Relaxed structures from a DFT study of an ordered monolayer of the aminosilane C12H29NSi (O-H* + R-SiMe2(NMe2) → O-SiMe2R* + HNMe2, R = octyl) on Si(111), with one OH on each top Si atom

They can include metastable forms, forms that only their symmetry keeps from distorting, and reference structures, such as a clean host or a free molecule. Many lattices were held, and may come from another functional. Learned potentials proposed many of the starting structures, and made any amorphous part.

A slab (20 C, 54 H, 5 O and 32 Si atoms), relaxed in rev-vdW-DF2 with the first 15 atoms held:
111
Lattice="-7.6874 6.6574 0 -5.7655 -3.3287 0 0 0 42" pbc="T T F"
H -3.844 -2.219 1
H -9.609 1.11 1
H -5.766 1.11 1
H -1.922 1.11 1
H -7.688 4.439 1
Si -3.844 -2.219 2.495
Si -9.609 1.11 2.495
Si -5.766 1.11 2.495
Si -1.922 1.11 2.495
Si -7.687 4.438 2.495
Si -7.687 0 3.28
Si -3.844 0 3.28
Si 0 0 3.28
Si -9.609 3.329 3.28
Si -5.766 3.329 3.28
Si -7.702 0.018 5.622
Si -3.816 -0.02 5.62
Si -5.791 3.341 5.625
Si -7.685 6.641 5.643
Si -9.6 3.33 5.678
Si -5.769 -1.099 6.335
Si -3.872 2.209 6.333
Si -11.527 2.216 6.476
Si -7.669 2.213 6.49
Si -9.592 5.552 6.513
Si -5.767 -1.095 8.655
Si -3.921 2.221 8.653
Si -1.913 -1.084 8.923
Si -11.549 2.194 8.859
Si -7.651 2.182 8.882
Si -3.903 -2.213 9.508
Si -9.607 1.061 9.54
Si -1.969 1.249 9.451
Si -5.7 1.031 9.653
Si -7.682 4.389 9.709
O -2.179 1.801 11.051
O -4.161 -2.18 11.179
O -9.583 0.823 11.203
O -5.443 0.752 11.288
H -9.031 0.028 11.402
O -7.599 4.238 11.359
H -4.451 -1.297 11.489
H -7.342 -1.896 11.729
H -2.025 -0.359 12.125
H -0.344 0.281 12.332
C -1.146 -0.329 12.786
H -10.454 3.73 12.76
Si -8.157 4.59 12.895
Si -5.378 0.811 12.965
H -9.346 2.391 13.046
H -7.811 0.407 13.114
H -4.466 3.142 13.188
C -9.558 3.431 13.325
H -3.645 -1.009 13.417
H -3.201 1.899 13.437
H -5.807 4.871 13.468
H -5.293 -1.651 13.604
H -7.403 2.046 13.561
C -4.258 2.151 13.609
C -4.667 -0.757 13.722
C -7.089 1.003 13.694
H -1.447 0.101 13.755
C -6.691 4.624 14.085
H -9.791 3.471 14.403
H -6.5 3.625 14.512
H -4.409 2.2 14.702
H -4.625 -0.538 14.806
H -12.701 3.331 14.824
H -9.323 0.92 15.099
C -7.184 0.605 15.181
C -6.814 5.642 15.233
H -7.058 -0.492 15.261
H -8.925 5.345 15.675
C -8.515 0.99 15.846
H -6.346 1.04 15.763
H -11.63 2.339 15.8
H -8.49 2.052 16.16
C -7.954 5.353 16.209
H -7.833 4.332 16.623
H -3.008 2.365 16.719
H -5.233 3.569 16.713
H -6.235 -2.607 16.943
C -8.871 0.096 17.036
C -8.029 6.358 17.357
C -4.525 3.645 17.562
H -2.44 -0.581 17.811
H -8.137 0.233 17.853
H -10.391 1.35 17.949
H -12.826 3.04 17.896
H -7.048 2.614 18.179
C -1.469 -0.587 18.348
H -4.758 1.617 18.271
C -4.939 2.646 18.643
H -9.036 5.043 18.746
H -1.677 1.427 19.109
C -6.404 2.768 19.066
H -6.602 3.801 19.411
C -1.524 0.405 19.509
H -4.288 2.768 19.53
H -6.617 0.735 19.837
H -3.598 0.083 20.027
H -0.541 0.422 20.019
C -6.794 1.775 20.161
H -7.859 1.864 20.432
C -2.615 0.093 20.534
H -2.461 -0.93 20.924
H -6.2 1.94 21.075
H -2.83 2.113 21.334
C -2.645 1.087 21.695
H -1.682 1.099 22.232
H -3.435 0.839 22.422

A slab (20 C, 54 H, 5 O and 32 Si atoms), relaxed in rev-vdW-DF2 with the first 15 atoms held:
111
Lattice="-7.6874 6.6574 0 -5.7655 -3.3287 0 0 0 42" pbc="T T F"
H -3.844 -2.219 1
H -9.609 1.11 1
H -5.766 1.11 1
H -1.922 1.11 1
H -7.688 4.439 1
Si -3.844 -2.219 2.495
Si -9.609 1.11 2.495
Si -5.766 1.11 2.495
Si -1.922 1.11 2.495
Si -7.687 4.438 2.495
Si -7.687 0 3.28
Si -3.844 0 3.28
Si 0 0 3.28
Si -9.609 3.329 3.28
Si -5.766 3.329 3.28
Si -7.694 0.018 5.623
Si -3.814 -0.018 5.621
Si -5.791 3.341 5.624
Si -7.692 6.638 5.635
Si -9.601 3.332 5.686
Si -5.762 -1.107 6.331
Si -3.867 2.216 6.33
Si -1.907 -1.102 6.525
Si -11.539 2.217 6.465
Si -7.665 2.212 6.497
Si -5.756 -1.128 8.648
Si -3.896 2.204 8.649
Si -11.57 2.188 8.844
Si -1.92 -1.073 8.937
Si -7.625 2.17 8.895
Si -3.892 -2.229 9.527
Si -9.615 1.063 9.483
Si -1.949 1.258 9.499
Si -5.653 0.99 9.634
Si -7.709 4.381 9.727
O -7.785 -1.548 11.101
O -4.112 -2.264 11.2
H -8.441 -0.828 11.249
O -5.266 0.665 11.235
O -9.612 0.78 11.158
O -7.723 4.189 11.38
H -4.486 -1.427 11.544
H -9.492 1.56 11.736
H -2.213 -0.365 12.233
H -0.601 0.342 12.366
H -7.449 2.058 12.545
H -10.373 3.352 12.621
C -1.297 -0.361 12.842
Si -5.404 0.804 12.907
Si -8.254 4.6 12.922
H -7.832 0.376 12.997
H -4.407 3.08 13.065
C -7.182 1.232 13.221
H -3.199 1.8 13.389
C -9.642 3.438 13.444
H -5.905 4.959 13.441
H -5.436 -1.67 13.469
C -4.242 2.113 13.553
H -3.845 -0.941 13.703
C -4.925 -0.77 13.843
H -1.562 0.035 13.837
H -9.328 2.442 13.785
C -6.741 4.574 14.05
H -7.368 1.549 14.258
H -6.48 3.534 14.297
H -10.196 3.899 14.281
H -4.39 2.244 14.637
H -7.359 -0.611 14.93
H -12.718 3.132 15.118
C -5.234 -0.612 15.357
C -6.847 5.386 15.353
H -6.797 -2.072 15.724
C -6.68 -0.971 15.72
H -5.026 0.422 15.692
H -8.965 5.143 15.712
H -4.544 -1.248 15.945
H -11.665 1.966 15.922
C -8.013 4.953 16.244
H -9.22 -0.295 16.443
H -7.974 3.855 16.401
C -7.161 -0.405 17.057
H -7.001 0.692 17.064
C -8.643 -0.695 17.299
H -3.043 1.537 17.291
H -0.253 0.092 17.449
H -2.544 -0.937 17.629
C -8.078 5.661 17.598
H -6.551 -0.808 17.89
H -5.477 3.382 17.865
H -7.238 5.333 18.238
C -9.41 5.421 18.31
H -9.545 4.335 18.486
C -9.213 -0.105 18.587
H -9.029 0.988 18.601
H -5.132 1.875 18.722
C -4.947 2.966 18.744
H -8.673 -0.517 19.461
H -4.019 -0.256 19.502
H -1.656 0.59 19.463
C -1.876 -0.482 19.629
C -5.532 3.56 20.025
H -6.614 3.368 20.105
H -5.383 4.652 20.059
C -3.274 -0.618 20.236
H -3.501 -1.689 20.395
H -8.808 5.818 20.355
H -5.049 3.131 20.917
H -3.224 1.219 21.409
C -3.434 0.146 21.55
H -4.453 0.054 21.954
H -2.734 -0.23 22.314

A slab (20 C, 54 H, 5 O and 32 Si atoms), relaxed in rev-vdW-DF2 with the first 15 atoms held:
111
Lattice="-7.6874 6.6574 0 -5.7655 -3.3287 0 0 0 42" pbc="T T F"
H -3.844 -2.219 1
H -9.609 1.11 1
H -5.766 1.11 1
H -1.922 1.11 1
H -7.688 4.439 1
Si -3.844 -2.219 2.495
Si -9.609 1.11 2.495
Si -5.766 1.11 2.495
Si -1.922 1.11 2.495
Si -7.687 4.438 2.495
Si -7.687 0 3.28
Si -3.844 0 3.28
Si 0 0 3.28
Si -9.609 3.329 3.28
Si -5.766 3.329 3.28
Si -5.783 -3.31 5.636
Si -3.837 -0.013 5.64
Si -9.6 3.336 5.649
Si -5.784 3.309 5.604
Si -7.671 0.009 5.656
Si -11.548 2.199 6.329
Si -3.852 2.222 6.367
Si -5.747 -1.101 6.491
Si -1.914 -1.101 6.477
Si -7.684 2.228 6.48
Si -11.57 2.136 8.644
Si -3.885 2.219 8.699
Si -5.724 -1.117 8.886
Si -1.919 -1.093 8.866
Si -7.682 2.238 8.868
Si -9.643 1.098 9.476
Si -1.97 1.181 9.523
Si -11.478 4.285 9.503
Si -5.745 1.131 9.664
Si -7.684 4.469 9.692
O -11.293 3.693 11.084
O -9.782 1.052 11.16
O -2.14 1.394 11.197
O -5.69 1.269 11.318
O -7.632 4.579 11.342
H -10.279 1.839 11.477
H -2.665 2.179 11.452
H -11.439 4.318 11.822
H -3.622 -0.738 12.339
H -5.271 -1.535 12.394
H -1.645 0.1 12.673
C -4.576 -0.837 12.886
Si -5.324 0.87 12.891
H -8.922 2.416 12.951
Si -7.911 4.712 12.984
H -11.256 1.713 13.24
H -4.037 3.003 13.151
H -7.729 0.528 13.331
H -10.133 3.672 13.328
C -1.04 -0.335 13.477
C -9.095 3.351 13.498
H -3.044 1.583 13.604
C -4.053 2.02 13.643
H -6.074 -2.904 13.782
H -4.354 -1.194 13.905
C -6.873 0.87 13.939
C -6.264 4.618 13.9
H -5.984 3.564 14.036
H -7.104 1.91 14.216
H -1.697 -0.527 14.344
H -8.999 3.137 14.575
H -4.3 2.178 14.706
H -6.779 -1.046 14.956
H -12.138 3.09 15.123
C -6.797 0.027 15.223
C -6.207 5.333 15.261
H -8.878 0.503 15.523
H -10.953 1.913 15.683
H -5.852 0.218 15.773
H -8.232 4.839 15.864
C -7.994 0.293 16.15
C -7.212 4.814 16.29
H -2.641 1.532 16.481
H -7.003 3.747 16.508
H -7.818 1.216 16.735
C -8.331 -0.868 17.085
H -4.683 2.872 17.101
H -13.154 3.358 17.343
C -7.226 5.618 17.589
H -7.504 -1.04 17.801
C -3.88 2.666 17.839
H -9.289 5.153 18.027
H -4.288 0.555 18.078
H -12.001 2.233 18.08
H -9.576 0.246 18.469
H -6.423 1.762 18.555
C -8.316 5.159 18.558
C -4.289 1.472 18.702
H -8.125 4.11 18.858
C -5.665 1.632 19.351
H -0.939 0.423 19.492
H -3.527 1.307 19.488
H -6.047 -0.492 19.663
C -8.439 6.034 19.804
H -5.684 2.567 19.943
H -2.819 -1.109 20.196
C -6.051 0.449 20.239
H -7.474 6.047 20.347
H -7.059 0.574 20.667
C -1.864 -1.067 20.754
H -5.341 0.329 21.074
H -9.35 4.557 21.093
H -2.237 0.887 21.649
C -2.015 -0.147 21.964
H -2.828 -0.477 22.629
H -1.087 -0.117 22.558

A slab (10 H, 5 O and 30 Si atoms), relaxed in rev-vdW-DF2 with the first 15 atoms held:
45
Lattice="-7.6874 6.6574 0 -5.7655 -3.3287 0 0 0 42" pbc="T T F"
H -3.844 -2.219 1
H -9.609 1.11 1
H -5.766 1.11 1
H -1.922 1.11 1
H -7.688 4.439 1
Si -3.844 -2.219 2.495
Si -9.609 1.11 2.495
Si -5.766 1.11 2.495
Si -1.922 1.11 2.495
Si -7.687 4.438 2.495
Si -7.687 0 3.28
Si -3.844 0 3.28
Si 0 0 3.28
Si -9.609 3.329 3.28
Si -5.766 3.329 3.28
Si -7.693 0.008 5.631
Si -3.835 -0.01 5.633
Si -9.607 3.335 5.64
Si -5.772 3.325 5.636
Si -7.697 6.649 5.641
Si -5.769 -1.107 6.399
Si -11.526 2.22 6.418
Si -7.692 2.222 6.446
Si -3.844 2.211 6.404
Si -9.611 5.543 6.474
Si -5.769 -1.115 8.746
Si -11.527 2.211 8.773
Si -7.694 2.213 8.816
Si -3.854 2.209 8.754
Si -9.606 5.541 8.86
Si -3.874 -2.237 9.569
Si -9.623 1.085 9.566
Si -5.762 1.088 9.553
Si -1.928 1.137 9.562
Si -7.655 4.431 9.603
O -9.759 1.027 11.246
O -5.744 0.959 11.238
O -2 1.288 11.245
O -11.741 4.281 11.248
O -7.545 4.389 11.284
H -6.91 -2.134 11.706
H -9.024 0.578 11.708
H -5.696 1.808 11.719
H -6.906 5.014 11.678
H -3.875 -1.569 11.767

A slab (10 C, 28 H, 3 O and 19 Si atoms), relaxed in rev-vdW-DF2 with the first 9 atoms held:
60
Lattice="-5.7655 3.3287 0 -5.7655 -3.3287 0 0 0 42" pbc="T T F"
H -3.844 -2.219 1
H -5.766 1.11 1
H -1.922 1.11 1
Si -3.844 -2.219 2.495
Si -5.766 1.11 2.495
Si -1.922 1.11 2.495
Si -7.687 0 3.28
Si -3.844 0 3.28
Si 0 0 3.28
Si -7.687 0.022 5.632
Si -3.823 -0.007 5.634
Si -5.79 3.311 5.641
Si -9.605 -1.105 6.386
Si -5.762 -1.111 6.368
Si -1.935 -1.117 6.529
Si -9.599 -1.097 8.727
Si -5.756 -1.112 8.699
Si -7.707 2.207 8.951
Si -7.672 -2.159 9.548
Si -5.705 1.078 9.533
Si -3.932 -2.257 9.632
O -7.635 -1.897 11.219
O -5.454 0.891 11.194
O -4.313 -2.43 11.252
H -6.735 -1.758 11.579
H -5.013 1.643 11.637
H -7.28 1.257 12.464
H -2.262 -0.454 12.555
Si -9.694 1.058 12.882
H -9.15 -1.353 12.98
C -8.021 1.868 13.005
H -5.439 -0.298 13.294
H -6.254 -1.847 13.685
C -5.295 -1.3 13.726
C -9.668 -0.655 13.665
H -4.944 2.311 13.784
H -7.688 1.952 14.052
H -5.045 -1.18 14.795
H -2.944 0.509 14.805
H -7.907 -0.359 14.9
C -8.951 -0.701 15.03
C -3.168 1.216 15.624
H -9.417 0.006 15.745
H -4.183 0.95 15.981
H -1.872 -1.077 16.203
H -6.921 -1.979 16.391
C -2.145 0.992 16.739
C -2.029 -0.484 17.125
H -6.322 0.529 17.354
H -2.991 -0.835 17.548
H -8.159 -1.725 17.627
H -5.711 2.939 17.696
C -6.659 2.526 18.097
C -6.493 1.023 18.329
H -7.444 0.608 18.714
H -4.393 1.065 18.914
H -1.068 -0.291 19.063
C -5.355 0.675 19.286
H -5.249 -0.414 19.411
H -5.526 1.112 20.284

A slab (10 C, 28 H, 3 O and 19 Si atoms), relaxed in rev-vdW-DF2 with the first 9 atoms held:
60
Lattice="-5.7655 3.3287 0 -5.7655 -3.3287 0 0 0 42" pbc="T T F"
H -3.844 -2.219 1
H -5.766 1.11 1
H -1.922 1.11 1
Si -3.844 -2.219 2.495
Si -5.766 1.11 2.495
Si -1.922 1.11 2.495
Si -7.687 0 3.28
Si -3.844 0 3.28
Si 0 0 3.28
Si -7.699 0.012 5.633
Si -3.831 0.009 5.64
Si -5.764 3.308 5.631
Si -5.771 -1.119 6.353
Si -9.603 -1.104 6.46
Si -1.92 -1.106 6.465
Si -5.787 -1.146 8.678
Si -1.93 -1.114 8.847
Si -3.844 2.216 8.839
Si -5.763 1.033 9.511
Si -7.67 -2.207 9.617
Si -3.893 -2.202 9.571
O -5.687 0.677 11.162
O -7.567 -2.123 11.263
O -4.055 -2.105 11.256
H -4.571 -1.312 11.521
H -5.906 1.396 11.788
H -7.757 1.945 12.754
Si -1.898 1.094 12.913
H -9.654 -0.781 13.031
H -6.124 2.625 13.073
H -4.353 0.827 13.243
C -1.425 -0.661 13.375
H -5.381 -1.37 13.484
H -6.598 -0.058 13.493
C -3.602 1.587 13.495
C -6.419 -1.111 13.746
H -9.043 1.087 14.465
H -3.601 1.717 14.591
H -6.512 -1.218 14.842
C -7.292 2.284 14.864
H -6.541 1.504 15.084
C -2.902 -1.586 15.273
H -3.637 -0.763 15.364
H -1.252 -0.189 15.511
H -10.338 -0.23 15.985
H -7.817 0.168 16.459
C -8.615 0.93 16.568
C -9.921 0.21 16.91
H -5.55 1.169 17.199
H -4.912 -2.393 17.267
H -8.301 1.572 17.413
H -3.145 1.762 17.601
C -9.732 -0.903 17.943
C -5.217 1.577 18.171
H -6.041 2.223 18.527
H -4.193 -0.242 18.801
H -9.391 -0.47 18.904
C -4.995 0.429 19.154
H -5.906 -0.178 19.282
H -4.699 0.804 20.147

A slab (10 C, 28 H, 3 O and 19 Si atoms), relaxed in rev-vdW-DF2 with the first 9 atoms held:
60
Lattice="-5.7655 3.3287 0 -5.7655 -3.3287 0 0 0 42" pbc="T T F"
H -3.844 -2.219 1
H -5.766 1.11 1
H -1.922 1.11 1
Si -3.844 -2.219 2.495
Si -5.766 1.11 2.495
Si -1.922 1.11 2.495
Si -7.687 0 3.28
Si -3.844 0 3.28
Si 0 0 3.28
Si -11.516 -0.001 5.636
Si -7.689 -0.009 5.63
Si -3.858 0.005 5.64
Si -5.778 -1.117 6.443
Si -1.922 -1.108 6.375
Si -9.598 -1.109 6.464
Si -1.931 -1.11 8.711
Si -9.583 -1.115 8.845
Si -5.794 -1.116 8.813
Si -3.841 -2.196 9.546
Si -5.783 1.132 9.525
Si -1.918 1.045 9.637
O -3.781 -2.133 11.238
O -5.75 1.219 11.209
O -1.932 0.798 11.277
H -3.919 -1.238 11.609
H -6.623 1.251 11.645
H -8.203 0.096 12.729
Si -1.899 1.004 12.934
H -6.448 -0.192 13.032
H -11.114 0.123 13.026
H -4.378 0.762 13.15
C -7.471 -0.5 13.299
H -3.538 -0.778 13.563
C -3.496 0.323 13.644
C -0.454 0.077 13.706
H -6.475 2.333 13.809
H -7.605 -0.286 14.371
H -3.557 0.56 14.721
H -9.687 -0.307 14.944
H -5.551 -1.614 14.961
C -5.834 -2.676 15.083
C -10.424 -0.083 15.735
H -6.704 -2.679 15.77
H -4.995 2.264 16.123
H -3.712 -1.609 16.437
H -7.807 -0.198 16.448
C -9.723 0.715 16.836
C -8.431 0.057 17.326
H -5.686 0.173 17.633
H -4.644 -2.441 17.687
H -8.662 -0.906 17.821
H -7.461 1.93 17.797
C -7.603 0.935 18.264
C -6.231 0.338 18.582
H -6.362 -0.664 19.033
H -5.244 2.218 19.077
H -8.161 1.114 19.203
C -5.391 1.215 19.509
H -4.396 0.778 19.69
H -5.883 1.342 20.487

A slab (20 C, 58 H, 7 O and 44 Si atoms), relaxed in rev-vdW-DF2 with the first 21 atoms held:
129
Lattice="-9.6092 9.9862 0 -5.7655 -3.3287 0 0 0 42" pbc="T T F"
H -3.844 -2.219 1
H -9.609 1.11 1
H -5.766 1.11 1
H -1.922 1.11 1
H -11.531 4.439 1
H -7.688 4.439 1
H -9.609 7.768 1
Si -3.844 -2.219 2.495
Si -9.609 1.11 2.495
Si -5.766 1.11 2.495
Si -1.922 1.11 2.495
Si -11.531 4.438 2.495
Si -7.687 4.438 2.495
Si -9.609 7.767 2.495
Si -7.687 0 3.28
Si -3.844 0 3.28
Si 0 0 3.28
Si -9.609 3.329 3.28
Si -5.766 3.329 3.28
Si -11.531 6.657 3.28
Si -7.687 6.657 3.28
Si -5.771 -3.315 5.641
Si -7.681 -0.025 5.628
Si -3.851 -0.012 5.648
Si -5.746 3.342 5.619
Si -9.62 3.362 5.627
Si -7.695 6.635 5.642
Si -11.499 6.658 5.649
Si -7.692 2.223 6.297
Si -1.921 -1.105 6.449
Si -3.851 2.213 6.425
Si -13.445 5.543 6.355
Si -5.754 5.56 6.429
Si -5.771 -1.108 6.5
Si -9.604 5.549 6.545
Si -7.684 2.2 8.602
Si -13.43 5.529 8.678
Si -3.868 2.217 8.783
Si -5.731 5.576 8.792
Si -11.514 8.879 8.819
Si -5.779 -1.128 8.901
Si -9.58 5.53 8.978
Si -9.559 1.129 9.508
Si -5.83 1.138 9.541
Si -7.585 4.346 9.529
Si -13.425 7.704 9.533
Si -1.99 1.109 9.642
Si -9.555 7.816 9.6
Si -11.586 4.448 9.651
O -9.411 1.222 11.189
O -6.127 1.288 11.206
O -7.253 3.937 11.153
O -13.36 7.357 11.184
O -2.224 1.134 11.276
O -11.892 4.424 11.282
O -9.438 8.011 11.277
H -6.352 2.225 11.432
H -8.483 1.137 11.496
H -8.737 8.643 11.545
H -6.93 4.657 11.732
H -3.394 -1.941 11.78
H -9.511 5.879 12.541
H -8.989 4.167 12.611
H -5.801 -0.788 12.734
H -5.195 5.222 12.758
H -11.258 8.578 12.842
Si -2 1.061 12.926
Si -11.434 4.333 12.889
H -5.295 -2.479 13.005
C -9.669 4.913 13.05
H -3.429 3.065 13.21
C -6.024 -1.71 13.298
H -3.346 -0.986 13.351
C -2.278 -0.72 13.434
H -5.082 1.173 13.37
H -6.868 5.532 13.408
C -5.815 5.868 13.403
H -12.887 6.273 13.473
C -3.216 2.177 13.835
H -8.7 7.681 13.881
C -12.544 5.37 14.01
H -9.405 5.041 14.114
C -4.543 1.531 14.263
H -5.894 -1.491 14.371
H -11.219 2.413 14.436
H -5.591 3.404 14.429
H -2.019 -0.865 14.493
H -7.318 1.566 14.482
H -2.686 2.56 14.73
C -7.972 7.977 14.659
H -11.876 5.747 14.812
H -4.348 0.636 14.886
C -5.443 2.493 15.037
H -7.635 7.035 15.13
H -14.764 6.449 15.243
C -6.812 1.919 15.403
H -7.846 3.81 15.437
H -10.492 7.663 15.493
H -9.538 1.89 15.642
C -8.689 8.826 15.711
H -6.685 1.024 16.044
H -4.923 2.824 15.958
C -7.707 2.94 16.108
H -10.183 4.234 16.252
C -9.923 8.145 16.311
H -1.331 0.058 16.437
H -12.671 8.191 16.369
C -9.077 2.395 16.512
H -13.743 5.773 16.513
H -6.12 5.711 16.671
H -5.428 -1.178 17.042
H -7.187 3.329 17.005
C -10.028 3.472 17.04
H -9.618 7.322 16.986
C -10.845 9.124 17.047
H -3.579 0.535 17.22
C -2.64 -1.405 17.316
H -8.949 1.608 17.281
C -11.38 2.919 17.49
H -12.056 3.722 17.829
C -3.594 -0.352 17.883
H -9.544 4.004 17.88
C -5.029 -0.859 18.02
H -12.197 7.714 18.003
H -10.375 9.448 17.995
H -5.494 5.535 18.322
H -5.701 -0.084 18.42
H -5.081 -1.73 18.694
H -3.221 -0.004 18.863

A slab (20 C, 58 H, 7 O and 44 Si atoms), relaxed in rev-vdW-DF2 with the first 21 atoms held:
129
Lattice="-9.6092 3.3287 0 -7.6873 -6.6574 0 0 0 42" pbc="T T F"
H -9.609 -5.547 1
H -15.375 -2.219 1
H -11.531 -2.219 1
H -7.688 -2.219 1
H -3.844 -2.219 1
H -9.609 1.11 1
H -5.766 1.11 1
Si -9.609 -5.548 2.495
Si -15.375 -2.219 2.495
Si -11.531 -2.219 2.495
Si -7.687 -2.219 2.495
Si -3.844 -2.219 2.495
Si -9.609 1.11 2.495
Si -5.766 1.11 2.495
Si -13.453 -3.329 3.28
Si -9.609 -3.329 3.28
Si -5.766 -3.329 3.28
Si -11.531 0 3.28
Si -7.687 0 3.28
Si -3.844 0 3.28
Si 0 0 3.28
Si -13.46 -3.357 5.625
Si -17.287 -3.326 5.646
Si -9.622 -3.346 5.625
Si -5.777 -3.293 5.639
Si -11.537 0.016 5.614
Si -7.653 0.005 5.65
Si -3.849 0 5.658
Si -13.467 -1.126 6.325
Si -9.607 -1.109 6.32
Si -7.687 -4.426 6.421
Si -1.916 -1.104 6.441
Si -11.541 -4.441 6.466
Si -7.688 2.218 6.478
Si -5.747 -1.098 6.551
Si -13.475 -1.188 8.638
Si -9.629 -1.13 8.631
Si -11.541 -4.449 8.848
Si -7.695 -4.414 8.778
Si -1.91 -1.14 8.811
Si -7.689 2.22 8.866
Si -5.738 -1.108 8.986
Si -9.593 -5.568 9.543
Si -3.782 -2.377 9.538
Si -11.537 -2.194 9.5
Si -9.601 1.017 9.534
Si -15.392 -2.182 9.578
Si -7.763 -2.187 9.56
Si -5.771 1.164 9.756
O -3.508 -2.927 11.126
O -9.538 -5.668 11.234
O -8.047 -2.125 11.221
O -15.365 -1.992 11.213
O -11.572 -2.031 11.171
O -9.583 0.631 11.185
H -11.999 -1.179 11.432
O -5.838 1.395 11.415
H -8.604 -1.361 11.49
H -9.534 -4.808 11.7
H -3.541 -2.259 11.84
H -9.521 1.378 11.816
H -3.525 -0.549 12.157
H -5.175 -1.325 12.254
H -0.173 -0.142 12.402
H -11.183 -3.723 12.602
Si -15.619 -2.02 12.848
C -4.448 -0.663 12.752
Si -5.158 1.054 12.908
H -8.4 2.219 13.03
H -7.967 -3.769 13.126
H -6.418 -2.924 13.145
H -13.24 -2.675 13.136
C -16.693 -3.529 13.192
C -11.445 -4.442 13.395
C -6.924 -3.845 13.466
H -8.211 0.088 13.548
H -10.559 -5.049 13.654
C -13.941 -2.023 13.673
H -4.195 -1.082 13.738
H -13.52 -1.003 13.65
H -1.837 -1.263 13.788
H -6.967 -1.077 13.971
H -11.707 -3.852 14.285
C -7.434 -0.134 14.304
C -6.389 0.989 14.331
H -10.263 0.98 14.517
H -6.861 1.967 14.525
H -6.919 -3.871 14.57
C -10.755 1.961 14.645
C -9.711 3.078 14.556
H -8.295 -5.941 14.744
H -13.992 -2.338 14.729
H -9.929 -1.215 14.847
H -3.667 -2.395 15.134
H -5.712 0.826 15.199
H -8.718 -2.421 15.276
H -8.971 2.962 15.372
C -9.173 -1.472 15.617
C -8.101 -0.382 15.661
C -1.949 -1.361 15.946
H -12.11 -0.126 15.915
C -2.998 -2.472 16.012
H -8.544 0.561 16.035
H -11.705 -2.448 16.09
H -2.45 -0.378 16.059
H -5.643 -3.236 16.361
H -7.321 -0.661 16.398
H -10.555 -3.712 16.543
H -10.87 1.878 16.809
C -10.985 -2.747 16.877
C -9.875 -1.699 16.957
H -14.198 -1.147 17.048
C -5.002 -3.466 17.233
H -13.589 -3.699 17.276
C -3.855 -2.454 17.277
H -10.299 -0.742 17.317
H -4.277 -1.439 17.422
H -9.129 -2.006 17.716
H -12.459 -4.98 17.767
C -12.864 -3.994 18.054
C -11.745 -2.959 18.186
H -3.219 -2.649 18.163
H -6.691 -4.186 18.422
C -5.851 -3.479 18.502
H -12.17 -1.994 18.519
H -6.273 -2.481 18.705
H -13.417 -4.123 18.997
H -11.037 -3.272 18.975
H -5.249 -3.769 19.379

A slab (20 C, 58 H, 7 O and 44 Si atoms), relaxed in rev-vdW-DF2 with the first 21 atoms held:
129
Lattice="-9.6092 9.9862 0 -5.7655 -3.3287 0 0 0 42" pbc="T T F"
H -3.844 -2.219 1
H -9.609 1.11 1
H -5.766 1.11 1
H -1.922 1.11 1
H -11.531 4.439 1
H -7.688 4.439 1
H -9.609 7.768 1
Si -3.844 -2.219 2.495
Si -9.609 1.11 2.495
Si -5.766 1.11 2.495
Si -1.922 1.11 2.495
Si -11.531 4.438 2.495
Si -7.687 4.438 2.495
Si -9.609 7.767 2.495
Si -7.687 0 3.28
Si -3.844 0 3.28
Si 0 0 3.28
Si -9.609 3.329 3.28
Si -5.766 3.329 3.28
Si -11.531 6.657 3.28
Si -7.687 6.657 3.28
Si -7.688 -0.027 5.63
Si -3.85 -0.007 5.644
Si -0.007 0.005 5.643
Si -5.736 3.343 5.629
Si -9.624 3.358 5.626
Si -7.682 6.64 5.638
Si -11.505 6.66 5.642
Si -7.69 2.226 6.283
Si -1.932 -1.109 6.449
Si -13.443 5.543 6.364
Si -5.769 -1.108 6.474
Si -3.847 2.204 6.462
Si -9.597 5.555 6.504
Si -5.754 5.56 6.458
Si -7.691 2.211 8.582
Si -13.433 5.535 8.693
Si -3.861 2.197 8.839
Si -5.733 5.573 8.838
Si -11.542 8.863 8.819
Si -5.794 -1.12 8.859
Si -9.57 5.536 8.911
Si -9.545 1.124 9.513
Si -5.859 1.135 9.537
Si -7.612 4.348 9.534
Si -13.477 7.714 9.549
Si -11.55 4.478 9.636
Si -9.574 7.801 9.563
Si -1.949 1.084 9.66
O -9.349 1.22 11.184
O -6.232 1.266 11.193
O -7.394 3.945 11.177
O -13.613 7.51 11.227
O -9.496 7.949 11.249
O -1.923 1.058 11.302
O -11.696 4.619 11.278
H -6.463 2.201 11.421
H -8.413 1.109 11.464
H -9.123 8.816 11.519
H -7 4.634 11.75
H -12.773 7.364 11.704
H -4.391 1.72 12.549
H -5.168 5.301 12.514
Si -11.44 4.384 12.911
H -9.622 6.089 12.945
Si -2.118 1.049 12.96
H -8.971 4.424 13.047
H -11.194 8.599 13.02
H -6.108 -0.565 13.218
H -3.527 3.087 13.238
H -13.752 5.053 13.174
H -3.34 -1.086 13.263
H -6.781 5.521 13.34
C -5.736 5.874 13.265
C -3.688 2.001 13.356
C -9.777 5.092 13.391
C -2.326 -0.733 13.511
H -5.475 -2.189 13.587
C -6.345 -1.523 13.71
C -12.871 5.204 13.824
H -6.355 1.667 13.894
H -12.731 6.298 13.916
H -11.037 2.327 14.241
H -5.872 3.259 14.489
H -9.704 5.184 14.49
H -2.193 -0.828 14.602
C -4.365 1.715 14.709
C -5.827 2.177 14.722
H -6.487 -1.337 14.789
H -9.534 7.955 14.802
H -4.345 0.631 14.93
H -8.504 1.594 15.098
C -13.189 4.587 15.2
H -7.287 6.82 15.161
H -3.809 2.206 15.531
H -8.204 3.265 15.592
C -8.862 8.18 15.651
C -8.072 2.212 15.911
H -9.004 9.256 15.873
C -6.578 1.902 16.024
H -12.474 4.951 15.963
H -6.448 0.839 16.305
H -4.984 4.842 16.261
H -11.379 7.262 16.3
H -10.535 3.227 16.641
H -9.084 6.266 16.616
H -6.135 2.495 16.848
C -9.29 7.33 16.847
C -10.366 2.206 17.033
C -8.863 1.974 17.199
C -10.769 7.485 17.198
H -8.691 0.938 17.55
H -10.979 8.542 17.454
H -8.67 7.574 17.73
H -13.307 6.518 17.784
H -8.473 2.636 17.998
H -11.016 5.528 18.085
H -6.478 5.495 18.155
C -5.398 5.344 18.322
C -11.224 6.585 18.347
H -5.26 4.328 18.726
C -12.707 6.738 18.686
H -12.913 7.794 18.938
H -10.841 2.729 19.098
H -10.616 6.8 19.247
H -12.961 4.777 19.61
C -13.154 5.838 19.838
H -14.231 5.946 20.044
H -12.61 6.082 20.764
